Simulation summary

r2SCAN+rVV10 run on AgCuMgSiTe3Se (space group Pc) finished: calculated VBM–CBM gap = 1.44 eV
HSE06 run on triclinic Bi5HfO7(NO3)4F (space group P1) finished: calculated VBM–CBM gap = 3.56 eV